Simulation summary

According to r2SCAN+U, Zn2Al3CrO8 (R-3m) (remark: without LO-TO splitting) has a top optical phonon of 752 cm-1.
At the DFT (r2SCAN) level, Zn₂PdO₄ (P4₁22) (remark: without LO-TO splitting) shows a top optical phonon of 629 cm-1.
According to DFT (r2SCAN), GaAlO₃ (R32) (remark: without LO-TO splitting) has a top optical phonon of 727 cm-1.
At the r2SCAN+U level, NiRhNbO6 (P42nm) (remark: without LO-TO splitting) shows a top optical phonon of 797 cm-1.
According to r2SCAN+rVV10, luzonite-type In₀.₇₅Ga₀.₂₅As (P-43m) (remark: without LO-TO splitting) has a top optical phonon of 233 cm-1.
According to r2SCAN+U+rVV10, C₁₀H₁₆CoO₁₀ (P-1) (remark: without LO-TO splitting) has a top optical phonon of 3573 cm-1.
According to r2SCAN+rVV10, Ca5In2Sb6 (Pbam) (remark: without LO-TO splitting) has a top optical phonon of 222 cm-1.
At the r2SCAN+U level, Sr₂NbMoO₆ (C2/m) (remark: has imaginary modes; without LO-TO splitting) shows a top optical phonon of 796 cm-1.
At the DFT (r2SCAN) level, tricopper silicide (I4/mmm) (remark: without LO-TO splitting) shows a top optical phonon of 282 cm-1.
According to DFT (r2SCAN), zircon-type scandium orthoarsenate (I4₁/amd) (remark: without LO-TO splitting) has a top optical phonon of 912 cm-1.
At the r2SCAN+rVV10 level, antimony(V) fluoride (C2/c) (remark: without LO-TO splitting) shows a top optical phonon of 720 cm-1.
At the DFT (r2SCAN) level, SrV2O6 (Pnma) (remark: without LO-TO splitting) shows a top optical phonon of 1057 cm-1.
At the DFT (r2SCAN) level, W5Si3-type pentavanadium trisilicide (remark: without LO-TO splitting) shows a top optical phonon of 556 cm-1.
At the DFT (r2SCAN) level, La2MoO6 (C2/c) (remark: without LO-TO splitting) shows a top optical phonon of 853 cm-1.
At the PBEsol+U level, ordered Ba₀.₅Ca₀.₅Fe₂O₄ (P-31m) (remark: without LO-TO splitting) shows a top optical phonon of 787 cm-1.
At the DFT (r2SCAN) level, Mg₂GaSbO₆ (R3) (remark: without LO-TO splitting) shows a top optical phonon of 718 cm-1.